With PBE, we obtain for ZrTiSi₂ [#26] (uniaxially strained by +1% along [001], zero transverse strain) an electronic density of states near the Fermi level (within about 0.2 eV) of 0.298 states/eV per atom.

Calculations on PdNiGe₂ [#31] (biaxially strained by -3.6% in the (001) plane) with PBEsol yield an electronic density of states near the Fermi level (within about 0.2 eV) of 0.343 states/eV per atom, an energy relative to the unstrained structure of 25.33 meV/atom and a mean in-plane stress (negative in compression) of -7.726 GPa.

Calculations on SnGe [#69] with PW91 yield an electronic density of states near the Fermi level (within about 0.2 eV) of 0.403 states/eV per atom.

Calculations on platinum (Pt) (under an applied pressure of 3 GPa) with PBEsol yield an electronic density of states near the Fermi level (within about 0.2 eV) of 1.740 states/eV per atom, a mean Fermi velocity ⟨v_F⟩ of 4.435 10⁵ m/s, an isotropically averaged Drude plasma energy of 8.980 eV and an orientationally averaged ρλ figure of merit of 3.423 10⁻¹⁶ Ω m². Measurements on Pt (Fm-3m) at ambient pressure find a plasma energy of 5.1 eV.

With r2SCAN+D3(BJ), we obtain for TaWS₂Te₂ [#187] an electronic density of states near the Fermi level (within about 0.2 eV) of 0.564 states/eV per atom.

Calculations on Ti₃Pb [#194] with r²SCAN yield an electronic density of states near the Fermi level (within about 0.2 eV) of 1.044 states/eV per atom.

With PBE, we obtain for Cd6GaBi [R-3m] an electronic density of states near the Fermi level (within about 0.2 eV) of 0.390 states/eV per atom.

With AM05, we obtain for alpha-chromium metal an electronic density of states near the Fermi level (within about 0.2 eV) of 0.665 states/eV per atom, a mean Fermi velocity ⟨v_F⟩ of 5.425 10⁵ m/s, a Hill shear modulus of 141.9 GPa, an aggregate Young's modulus Y (VRH) of 367.1 GPa, an elastic stiffness constant C11 of 553.3 GPa and an elastic stiffness constant C12 of 167.6 GPa. Experimentally, it has a shear modulus of 115.3 GPa (bcc), a Young's modulus of 279 GPa (293 K), a C11 of 350 GPa (bcc) and a C12 of 68 GPa (cubic, single crystal, 298 K, adiabatic).

With WC, we obtain for FePtPd₂ [#225] an electronic density of states near the Fermi level (within about 0.2 eV) of 0.824 states/eV per atom, a mean Fermi velocity ⟨v_F⟩ of 3.018 10⁵ m/s, a spin polarization near the Fermi level of -19.20 % and a maximum local spin moment of 3.139 μB.

With PBEsol, we obtain for praseodymium sesquioxide (Pr₂O₃) [#164] (uniaxially strained by +1.5% along [1-100]) an electronic density of states near the Fermi level (within about 0.2 eV) of 2.179 states/eV per atom, a spin polarization near the Fermi level of 100 %, a maximum local spin moment of 1.859 μB, an energy relative to the unstrained structure of 0.978 meV/atom and a uniaxial stress σ (positive in tension) of 1.704 GPa.

With GFN1-xTB (tight binding), we obtain for a two-dimensional structure of Nb₂S₃Se (in-plane strain: +4.8%, biaxial) an electronic density of states near the Fermi level (within about 0.2 eV) of 1.494 states/eV per atom, an energy relative to the unstrained structure of 34.19 meV/atom and a mean in-plane stress (σ_xx + σ_yy)/2 (negative in compression) of 3.240 N/m.

With PBEsol, we obtain for WMoN₂ [#164] (ε_biax = +3.6% in the (0001) plane, all other strains zero) an electronic density of states near the Fermi level (within about 0.2 eV) of 0.469 states/eV per atom, a mean Fermi velocity ⟨v_F⟩ of 6.869 10⁵ m/s, an energy relative to the unstrained structure of 61.47 meV/atom and a mean in-plane stress (negative in compression) of 26.26 GPa.

Calculations on CoPt₂NiSi₄ [#6] (biaxially strained by -3% in the (010) plane) with TPSS (remark: doubtful: the average over energy may be far from the value at the Fermi level itself, and can even change the other way) yield an electronic density of states near the Fermi level (within about 0.2 eV) of 0.284 states/eV per atom.

Calculations on Sr₂Pd₂In [#15] (ε_biax = +4.5% in the (100) plane, all other strains zero) with PBEsol yield an electronic density of states near the Fermi level (within about 0.2 eV) of 0.483 states/eV per atom, an energy relative to the unstrained structure of 35.19 meV/atom and a mean in-plane stress (negative in compression) of 4.541 GPa.

With r²SCAN, we obtain for Ta₂CN [#12] an electronic density of states near the Fermi level (within about 0.2 eV) of 0.289 states/eV per atom.

With rVV10, we obtain for Zr₂Ti₃N₅ [#12] (under an applied pressure of 1.5 GPa) an electronic density of states near the Fermi level (within about 0.2 eV) of 0.420 states/eV per atom.

With PBEsol, we obtain for ZrMoC₂ [#166] (under an applied pressure of 9 GPa) an electronic density of states near the Fermi level (within about 0.2 eV) of 0.318 states/eV per atom and a mean Fermi velocity ⟨v_F⟩ of 5.080 10⁵ m/s.

With PBEsol, we obtain for B31 nickel monosilicide (biaxially strained by -1.5% in the (001) plane) an electronic density of states near the Fermi level (within about 0.2 eV) of 0.257 states/eV per atom, an energy relative to the unstrained structure of 5.921 meV/atom and a mean in-plane stress (negative in compression) of -5.328 GPa.

Calculations on WTiO₄ [#65] (biaxially strained by -3% in the (100) plane) with PBE yield an electronic density of states near the Fermi level (within about 0.2 eV) of 0.592 states/eV per atom, an energy relative to the unstrained structure of 38.09 meV/atom and a mean in-plane stress (negative in compression) of -19.21 GPa.

With PBEsol, we obtain for Sr2CuO3 [Immm] an electronic density of states near the Fermi level (within about 0.2 eV) of 0.118 states/eV per atom.

With PBEsol, we obtain for CoNi₂Sn₆ [#139] (biaxially strained by -1.6% in the (001) plane) an electronic density of states near the Fermi level (within about 0.2 eV) of 0.379 states/eV per atom, an energy relative to the unstrained structure of 6.010 meV/atom and a mean in-plane stress (negative in compression) of -3.008 GPa.

With rev-vdW-DF2, we obtain for L12 LuAl₃ [#221] an electronic density of states near the Fermi level (within about 0.2 eV) of 0.331 states/eV per atom, a Hill shear modulus of 64.65 GPa, an aggregate Young's modulus Y (VRH) of 153.0 GPa, an elastic stiffness constant C11 of 165.8 GPa, an elastic stiffness constant C12 of 38.03 GPa and an elastic stiffness constant C44 of 65.16 GPa.

Calculations on MgPb₃ [#221] with PBE (remark: doubtful) yield an electronic density of states near the Fermi level (within about 0.2 eV) of 0.339 states/eV per atom.

Calculations on Sr₂ZrRuO₆ [#12] (uniaxially strained by +1% along [100]) with PBEsol yield an electronic density of states near the Fermi level (within about 0.2 eV) of 0.276 states/eV per atom, a spin polarization near the Fermi level of -95.29 % and a maximum local spin moment of 1.338 μB.